Bi14Mo5O36 (C2)
functional: DFT (r2SCAN)
oxygen 2p occupation number per atom: 4.9
occupied O 2p band centre relative to the VBM: -2.52 eV

ZnPtPuO6 (P-31c)
functional: hybrid DFT (HSE06)
calculated minimum vertical gap between the valence and conduction bands: 2.26 eV

Hf2TiC3 (P-3m1)
functional: DFT (r2SCAN)
reflectance at 450 nm: 39 %
reflectance at 550 nm: 44 %
reflectance at 633 nm: 45 %
reflectance at 650 nm: 46 %

La5Al (Cmmm)
functional: DFT (r2SCAN)
unscreened Drude plasma energy: 3.46 eV
minimum unscreened plasma energy over polarizations: 3.26 eV
lowest plasmon energy ħω_pl: 10.00 eV
negative of the ratio of the real to the imaginary part of the permittivity at 633 nm: 0.73
total solar absorptance of an opaque surface: 28 %
visible light transmittance of a 10 nm film: 20 %

ZrTi2V (P4/mmm)
functional: DFT (r2SCAN)
optical absorption per unit volume of a small spherical particle in water between 400 and 700 nm: 13 μm²/μm³
optical absorption per unit volume of a small spherical particle in water between 700 and 1350 nm: 5.7 μm²/μm³

ZrPtP (P-6m2)
functional: DFT (r2SCAN)
zirconium 4d occupation number per atom: 3.1
centre of gravity of the occupied Zr 4d states with respect to the Fermi energy: -2.87 eV
platinum 5d occupation number per atom: 8.7
centre of gravity of the occupied Pt 5d states with respect to the Fermi energy: -4.75 eV
phosphorus 3p occupation number per atom: 3.8
centre of gravity of the occupied P 3p states with respect to the Fermi energy: -5.03 eV

La4Bi2O (I4/mmm)
functional: r²SCAN+rVV10
optical absorption per unit volume of a small spherical particle in water between 400 and 700 nm: 15 μm²/μm³
optical absorption per unit volume of a small spherical particle in water between 700 and 1350 nm: 11 μm²/μm³

Fr2PbO3 (Cmcm)
functional: DFT (r2SCAN)
m_e*[001]: 0.33 m₀
effective electron mass in the a direction: 0.40 m₀
electron effective mass along the b axis: 0.43 m₀